Computed values

Formula, Space group, System, Functional, Ionization potential [eV]
cubic YBi3O6, Ia-3, (1 1 1) surface, r2SCAN, 5.06